Simulation summary

Compound & System & Theory & Remark & Final-state energy E$_{FS}$ measured from the neutral passivated site and gas-phase NH$_{3}$ at infinite separation [eV] \\
\hline
Si dangling bond (backed by one Ge, one O and one Si) near the interface of HfO$_{2}$/SiO$_{2}$ on Si$_{0.75}$Ge$_{0.25}$(001) strained to Si & 0.6 Å into the Si0.75Ge0.25 from interface 1, the upper (001) face of Si0.75Ge0.25 against SiO2, total charge 0, reaction: Si-H + NH3 → Si-NH2 + H2 & r2SCAN & one path at one site in one model; an end point may not be fully relaxed; the products have a lower arrangement; not checked against measurements & 0.84 \\
Si dangling bond with two N and one O back bonds near the Si(001)/Si$_{4}$O$_{5}$N$_{2}$ interface & 1.9 Å into the amorphous Si4O5N2 from interface 1, total charge 0, reaction: Si-H + NH3 → Si-NH2 + H2 & r²SCAN+rVV10 & one path at one site in one model; an end point may not be fully relaxed; not checked against measurements & -0.61 \\